[HSE06-D3(BJ) on r2SCAN+rVV10 geometries] one HCl molecule on free-standing monolayer h-BN with a ten-atom hole (two fused rings) whose 8 rim atoms each carry one H, the relaxed defect's two sides differ, and one is called the upper, in its physisorption well on the way out below: computed Γ-point energy gap Eg in a supercell with 94 sheet atoms = 5.46 eV
[HSE06-D3(BJ) on r2SCAN+rVV10 geometries] one H2O molecule on free-standing pristine monolayer 1H-MoS2, in its physisorption well: computed Γ-point energy gap Eg in a supercell with 81 sheet atoms = 2.17 eV
[r2SCAN+rVV10] one H2 molecule on free-standing monolayer 1H-WS2 with one S vacancy in the upper face, in its physisorption well on the upper side (remark: the molecule can also react with the sheet): computed Γ-point energy gap Eg in a supercell with 80 sheet atoms = 1.48 eV
[HSE06-D3(BJ) on r2SCAN+rVV10 geometries] one He atom on free-standing monolayer h-BN with a ten-atom hole (two fused rings) whose 8 rim atoms each carry one H, the relaxed defect's two sides differ, and one is called the upper, at the transition state for passing through: computed Γ-point energy gap Eg in a supercell with 94 sheet atoms = 5.63 eV
[HSE06-D3(BJ) on r2SCAN+rVV10 geometries] one HF molecule on free-standing monolayer 1H-WSe2 with two Se vacancies, one in each face and as close as they can be, dissociated and chemisorbed (remark: one such state, which may not be the lowest): computed Γ-point energy gap Eg in a supercell with 79 sheet atoms = 1.28 eV
[HSE06-D3(BJ) on r2SCAN+rVV10 geometries] H2O/SiO2 (single molecule on a pristine free-standing hexagonal bilayer), in its physisorption well: computed Γ-point energy gap Eg in a supercell with 84 sheet atoms = 6.37 eV